the aqueous cleavage of the Si-N bond of Si(NHSiH3)2(OH)-NHSiH3 (a cluster model of silicon nitride) by NH2OH (by its O), 3 further explicit waters, etchant at 1 mol/L, associative path; B3LYP-D4/C-PCM (remark: this method missed its lab check; ωB97M-V's Si-N barriers are far below those from measured etch rates); free energy difference at 25 °C between the two points that fix the ωB97M-V barrier (upper minus lower) 73.4 kJ/mol
gaseous Ga2(C5H8N3)2(Me)4 (C5H8N3 has SMILES C1CN2CC[N-]C2=N1), from the crystal with space group P-1, 2 formula units per primitive cell, hypothetical packing copied from the Al analogue, an ordered model of a disordered crystal; rev-vdW-DF2; dipole moment 4.13 D; average Ga–N bond length 2.000 angstrom; average Ga–C bond length 1.983 angstrom
zinc(II) oxide, nickel substitutional on zinc (Ni_{Zn}), charge +1, spin 3/2, about C3v symmetry, nucleus: Zn with 4 O at 1.95 to 2.03 Å, 3.25 Å from the atom with the most spin, mean of 6 alike; PBEsol on HSE06 geometries (remark: the isotropic part lacks core polarization); isotropic hyperfine coupling constant of ⁶⁷Zn -0.78 MHz; ⁶⁷Zn anisotropic hyperfine constant b (A∥ = a + 2b) 0.39 MHz
Cu(111) under 3% of biaxial compression; RPBE; WF 4.65 eV
amorphous Ga-Zn oxide (Ga:Zn = 1:5), O atom (bonded to 1 Ga and 3 Zn; 3.52 Å from the defect) at an O vacancy holding one H (charge +1; as H on metal; the missing O was bonded to 1 Ga and 2 Zn; nearest metals Ga at 1.9 Å, Zn at 2.0 Å, Zn at 2.6 Å, Zn at 2.8 Å and Zn at 2.9 Å); r2SCAN meta-GGA (remark: such values missed their lab check; a learned potential made the glass; includes a lasting rearrangement of the glass); ¹⁷O quadrupolar coupling constant C_Q -3.19 MHz; quadrupole asymmetry parameter η 0.78
1st TS of In-O scission in In2O3 wet etching (etchant HF, water solvent, cluster model In(OH)F(H2O)-OIn(OH)2(H2O)), 3 further explicit waters, etchant at 1 mol/L, a path on which the metal first binds the new group; at this point: In-F forms; ωB97M-V/SMD//B3LYP-D4; In-O Wiberg bond order (bond to the leaving group) 0.38; intrinsic atomic orbital partial charge on the central indium atom 1.64 e; IAO charge q(O) of the leaving atom -0.90 e; Wiberg bond index of the forming In–F bond 0.09
an O vacancy with added 2 H near the interface of amorphous HfO2 on monolayer WSe2, 2.0 Å into the amorphous HfO2 from interface 1; HISS (remark: one site in one model; the passivant doesn't stay bonded at the defect; a nearby site is lower; a lower state of another sort isn't counted; an unsure charge correction; the same calculation in HSE06 missed its lab check); trap level Et(+4/+2) measured from EV of the WSe2 monolayer 0.71 eV
wurtzite-type GaN with calcium substituted on 8.33% and titanium on 8.33% of the cation sites, (0001) film, +2% biaxial strain, one Ga40Ca4Ti4N48 SQS; DFT-LDA (remark: not checked against measurements); k_t² 6.5 %